compound; case; method; remark; result
reaction Ru(acac)2(CO)2(g) + 8/3 SiH2I2(g) → RuSi(s) + SiI4(g) + 2 CH3CHO(g) + 4/3 CH3CCH(g) + 2/3 SiI2(g) + 4 CO(g) + 3 H2(g); acac: acetylacetonate; RPBE//rev-vdW-DF2; this method missed its lab check, putting depositions too far uphill; "electronic energy of reaction 6.16 eV; ΔG_rxn (200 °C, each gas at 1 bar) -0.50 eV; ΔG_rxn (300 °C, each gas at 1 bar) -1.73 eV; ΔG_rxn (400 °C, each gas at 1 bar) -2.95 eV"
amorphous In-Ga-Zn-O (In:Ga:Zn = 1:1:2); Zn atom (bonded to 4 O at 1.92 to 2.04 Å), non-defective cell, melt-quench realization 1; r2SCAN; "such values missed their lab check; a learned potential made the glass"; "⁶⁷Zn NMR quadrupolar coupling parameter C_Q -15.4 MHz; ηQ 0.84"